formula & space group & system & theory & formation energy [eV per atom] \\
\hline
Ti6Al4C7 & P-6m2 & - & r2SCAN meta-GGA & -0.7 \\
CdSn2TeO8 & C2/m & - & r2SCAN meta-GGA & -1.5 \\
TaPtAl & Pnma, No. 62 & spin-unpolarized & HSE06 hybrid DFT & -0.8 \\
NaAlSi7P2 & P21/m & - & HSE06 hybrid DFT & -0.2 \\
GaTaMoO6 & P42nm & - & r2SCAN meta-GGA & -2.4 \\
Co₂Ga₂GeO₈ & C2/m, No. 12 & - & r²SCAN+U & -1.7 \\
DyMg₇ & I4/mmm, No. 139 & - & r2SCAN meta-GGA & 0.0 \\
Na₂MnTiS₄ & P2/m, No. 10 & - & r2SCAN meta-GGA & -1.4 \\
Ge₂As₂S₇ & P2₁/c, No. 14 & - & r2SCAN meta-GGA & -0.3 \\
Pt₅Si₃ & C2/m, No. 12 & - & r2SCAN meta-GGA & -0.7 \\
MgRhBi & Pnma & - & r²SCAN+rVV10 & -0.2 \\
CaFe₂As₂ & I4/mmm, No. 139 & - & r2SCAN meta-GGA & -0.6 \\
Ba2Ni2Ir & R-3m & - & r²SCAN+rVV10 & -0.1 \\
Ca3Cu5O8 & P4/mmm & - & r²SCAN+U & -1.7 \\
Co₂NiSi₆ & P-3m1, No. 164 & - & r2SCAN meta-GGA & -0.4 \\
Be₂GeTe₃ & R3m, No. 160 & - & r²SCAN+rVV10 & -0.3 \\